Formula, Case, Theory, Remark, (+2/+1) charge transition level above the VBM of 4H-SiC [eV], (+1/0) charge transition level above the VBM of 4H-SiC [eV], (0/-1) charge transition level above the VBM of 4H-SiC [eV]
a Si vacancy near the interface of SiO2 on the polar faces of 4H-SiC, "3.8 Å into the 4H-SiC from interface 2, the C face, (000-1), of 4H-SiC against SiO2, at a site bonded to 4 C", HISS, one site in one model; the defect moves or rebonds away from this site; the same calculation in HSE06 missed its lab check, 1.42, 2.22, 2.07